DFT results

When cubic AgF<sub>6</sub>K<sub>2</sub>Li in Fm-3m, no. 225 is calculated with r²SCAN, the density is 3.75 g/cm³, the E<sub>hull</sub> (compound itself excluded from the hull) is -11 meV/atom and the energy of cohesion is 3.53 eV atom⁻¹.